DFT results

| Compound | Space group | System | Theory | Result |
|---|---|---|---|---|
| Zr₃Al₂O | P4₁32 | - | BLYP | D(E) averaged from about 0.4 eV below to about 0.4 eV above EF 0.517 states/eV per atom |
| WFeCo₂ | P4/mmm | Au on the Fe site, 1 out of 8 | HSE06 hybrid DFT | D(E) averaged from about 0.4 eV below to about 0.4 eV above EF 0.394 states/eV per atom |
| Y₂CoAl | P4/mmm | Ge on the Al site, 1 out of 8 | GGA-PBEsol | D(E) averaged from about 0.4 eV below to about 0.4 eV above EF 0.589 states/eV per atom; spin polarization P close to the Fermi level 1.38 %; total magnetic moment per cell 5.104 μ_B; highest spin magnetic moment among all atomic sites 0.952 μ_B |
| La₂ScRh₄Ge₃ | C222 | - | optB88-vdW | D(E) averaged from about 0.4 eV below to about 0.4 eV above EF 0.628 states/eV per atom |
| B11 TiAu | - | Ni on the Ti site, 1 out of 16 | r²SCAN+rVV10 | D(E) averaged from about 0.4 eV below to about 0.4 eV above EF 0.641 states/eV per atom |
| Zr₂CuTe₄ | I4₁/amd | Zn on the Cu site, 1 out of 4 | r2SCAN meta-GGA | D(E) averaged from about 0.4 eV below to about 0.4 eV above EF 0.471 states/eV per atom |
| VIr8Ni2 | P-1 | - | r2SCAN meta-GGA | D(E) averaged from about 0.4 eV below to about 0.4 eV above EF 0.946 states/eV per atom |
| NbMo₇ | R3̄m | - | r²SCAN+D3(BJ)-ATM | D(E) averaged from about 0.4 eV below to about 0.4 eV above EF 0.508 states/eV per atom |
| Pt5AgSi | P4/mmm | Al substituting for Si, 1 in 4 | rMS-RPBEl | D(E) averaged from about 0.4 eV below to about 0.4 eV above EF 0.737 states/eV per atom |
| HfTa₄Nb₂C₇ | C2/m | neutral interstitial N atom, 28-atom host supercell | r2SCAN meta-GGA | D(E) averaged from about 0.4 eV below to about 0.4 eV above EF 0.277 states/eV per atom |
| Ta₃Nb₃Pd₂ | R32 | - | optB88-vdW | D(E) averaged from about 0.4 eV below to about 0.4 eV above EF 1.066 states/eV per atom |
| TaMo₃S₇Te | P3m1 | neutral vacant Mo site (site 1 of 3), 36-atom host supercell | r²SCAN+rVV10 | D(E) averaged from about 0.4 eV below to about 0.4 eV above EF 0.325 states/eV per atom |
| Sn3Si7 | Imm2 | neutral Sn vacancy (site 1 of 3), 30-atom cell | HISS | D(E) averaged from about 0.4 eV below to about 0.4 eV above EF 0.043 states/eV per atom |
| SrZnGa | P6₃/mmc | Ni on the Zn site, 1 out of 8 | GGA-PBEsol | D(E) averaged from about 0.4 eV below to about 0.4 eV above EF 0.673 states/eV per atom |
| Hf₅Sn₃ | P6₃/mcm | Zr on the Hf site (8-fold site), 1 out of 20 | r2SCAN meta-GGA | D(E) averaged from about 0.4 eV below to about 0.4 eV above EF 0.550 states/eV per atom |
| In₄GaAlSb₆ | C2 | Sn on the In site (site 1 of 4), x_Sn = 12.5% | rev-vdW-DF2 | D(E) averaged from about 0.4 eV below to about 0.4 eV above EF 0.416 states/eV per atom |